First-principles data

r2SCAN+SOC predicts that monoclinic Pb<sub>4</sub>Sn<sub>2</sub>S<sub>2</sub>TeSe<sub>3</sub> in C2 (remark: doubtful: it includes the strain energy of another functional's geometry) has a mixing energy relative to Pb<sub>2</sub>SnSSe<sub>2</sub> and Pb<sub>2</sub>SnSTe<sub>2</sub> in the Imm2 structure of 6.502 meV/atom.